compound & symmetry & method & result \\
\hline
YHf4N6 & Cmcm & r²SCAN & Y 4d PDOS per atom integrated over occupied states 1.4; yttrium 4d band centre (filled states only, Fermi level at zero) -4.60 eV; Hf 5d PDOS per atom integrated over occupied states 2.1; hafnium 5d band centre (filled states only, Fermi level at zero) -5.19 eV; N 2p PDOS per atom integrated over occupied states 4.2; nitrogen 2p band centre (filled states only, Fermi level at zero) -4.78 eV \\
Rh2PdSn4 & C2/m & r²SCAN & Rh 4d PDOS per atom integrated over occupied states 8.5; rhodium 4d band centre (filled states only, Fermi level at zero) -2.43 eV; Pd 4d PDOS per atom integrated over occupied states 9.3; palladium 4d band centre (filled states only, Fermi level at zero) -3.32 eV; Sn 5s PDOS per atom integrated over occupied states 1.4; tin 5s band centre (filled states only, Fermi level at zero) -7.31 eV \\
Nb2Pd8Ge & Immm & r²SCAN & Ge 4p PDOS per atom integrated over occupied states 2.8; germanium 4p band centre (filled states only, Fermi level at zero) -4.41 eV \\
CsVH2Br8 & P-1 & r2SCAN+rVV10 & Cs 5p PDOS per atom integrated over occupied states 6.0; Cs 5p-band center vs. VBM (occupied states) -6.80 eV; V 3d PDOS per atom integrated over occupied states 3.5; V 3d-band center vs. VBM (occupied states) -2.90 eV; H 1s PDOS per atom integrated over occupied states 0.6; H 1s-band center vs. VBM (occupied states) -5.13 eV \\